| Formula | Symmetry | Functional | Result | experimental value |
|---|---|---|---|---|
| SrAg2GeSe2S2 | C2 | DFT (r2SCAN) | bulk modulus K 41 GPa | - |
| CuIn₃P₂S₂ | P4̄m2, no. 115 | hybrid DFT (HSE06) | computed smallest valence-to-conduction band separation at the same k-point 1.02 eV; computed Eg (with SOC) 1.02 eV; computed minimum direct band gap with spin-orbit coupling 1.02 eV | - |
| Y2Ni7 | P63/mmc | DFT (r2SCAN) | magnetisation μ0M 0.16 T; spin polarization at the Fermi level -44 % | Y2Ni7 (phase not stated): saturation moment per atom 0.0257 μB (magnetic measurement) |
| Y₂BiFeO₇ | Imma, no. 74 | r2SCAN+U | electron density-of-states effective mass 0.55 mₑ; effective density of states in the conduction band at room temperature 1e+19 cm⁻³; energy difference from the first conduction band to the next with the same spin 1.10 eV; effective hole mass 2.2 mₑ; hole density-of-states effective mass 4.0 mₑ; effective density of states in the valence band at room temperature 2e+20 cm⁻³ | - |
| SrYCuSi3 | Fmmm | DFT (r2SCAN) | interband contribution to ε2 at 0.5 eV 14; interband contribution to ε2 at 0.75 eV 12; interband contribution to ε2 at 1 eV 17; interband contribution to ε2 at 1.25 eV 10; interband contribution to ε2 at 1.5 eV 15; interband contribution to ε2 at 2 eV 15 | - |
| BiPtTe | P3m1, no. 156 | r2SCAN+rVV10 | average Bader volume per Bi atom 26.5 Å³; average Bader volume per Pt atom 22.8 Å³; average Bader volume per Te atom 28.1 Å³ | - |
| Ra₂MnNbO₆ | I4/mmm, no. 139 | hybrid DFT (HSE06) | max abs(m) in Mn atomic spheres 3.35 μB | - |
| TiNb₄V | P1̄, no. 2 | DFT (r2SCAN) | C45 -1.3 GPa; C46 5.3 GPa; C56 9.8 GPa | - |